Simulation summary

r²SCAN+rVV10 on rev-vdW-DF2 geometries run on bare Cu(100), ordered monolayer of the phosphonic acid C10H6F17O3P (R-PO(OH)2 → RPO3* + H2, R = 1H,1H,2H,2H-perfluorodecyl), 2.63 molecules per nm², 1 per cell (remark: this kind of calculation missed its lab check; such changes were mostly too negative) finished: work function shift relative to the uncoated surface = 1.62 eV